Calculated properties

crystal & symmetry & case & method & remark & result \\
\hline
monoclinic hafnium dioxide & P21/c & Ta_i, μ_tot(q = -2) = 1 μB, μ_tot(q = -3) = 0 μB & HISS & one charge is never the lowest (negative U); the host also self-traps holes; such values missed their lab check & vertical emission energy for radiative capture of a hole by the defect in charge state -3 5.56 eV \\
4H-carborundum & - & nearest-neighbor v_C–Mg_Si pair, hk configuration, Si(h) and C(k) sites, total magnetic moment 1 μ_B for q = +1 and 0 μ_B for q = 0 & r²SCAN & such energies were too low in their lab check & Eem for electron capture at q = +1 (vertical, if radiative) 2.21 eV; vertical valence-band-to-defect transition energy, initial charge +1 0.40 eV \\